Computed values

## extra Mo atom in FSG dielectric (SiOF) (7% F), charge state +2, E<sub>F</sub> at midgap, averaged over the lowest-energy site of each cell
DD-PBE0 on r2SCAN geometries results
remark: not checked against measurements; the glass is a bond-switching model
solution energy (against a free Mo atom): -1.52 eV

## Pd<sub>2</sub>Si (P-62m, #189), bound H–vacancy pair, with the vacancy on the Pd site,, the lowest of the inequivalent Pd sites, H next to 2 Pd, including the vacancy's formation, H taken from H2 gas, removed Pd referred to the pure element
RPBE on rescaled r2SCAN geometries results
remark: not checked against measurements
solution energy (without zero-point energy): 1.91 eV
solution energy (with zero-point energy from r2SCAN): 1.95 eV

## isolated La atom dissolved in a-SiOₓ of composition x = 1.5, charge state +3, E<sub>F</sub> at midgap, averaged over the lowest-energy site of each cell
DD-PBE0 on r2SCAN geometries results
remark: not checked against measurements; the glass is a bond-switching model; the glass settled further in some cells
solution energy (against a free La atom): -2.00 eV

## an extra Sc atom in amorphous InGaZnO4, charge +3, Fermi level at mid-gap, mean over cells' lowest sites
DD-PBE0 on r2SCAN geometries results
remark: not checked against measurements; a learned potential made the glass
solution energy (against a free Sc atom): -12.31 eV